DFT results

Q: What does r²SCAN+rVV10 on rescaled r²SCAN geometries give for the bound Cl–vacancy pair, with the vacancy on the N site, in Ti$_2$AlN (P6$_3$/mmc) (Cl coordinated by 6 Ti, vacancy formation energy included, Cl from HCl releasing H$_2$, removed N referenced to elemental N) (remark: not checked against measurements)?
A: The solution energy without ZPE correction is 5.40 eV and the solution energy with zero-point vibrational energy (ZPVE) evaluated at the r2SCAN level is 5.42 eV.

Task: estimate the DFT (r2SCAN) result for an extra Mo atom in amorphous MgAl2O4 (charge +3, Fermi level at mid-gap, mean over cells' lowest sites) (remark: not checked against measurements; a learned potential made the glass).
Answer: solution energy referenced to bulk Mo 3.04 eV and solution energy with a gas-phase Mo atom as reference -2.58 eV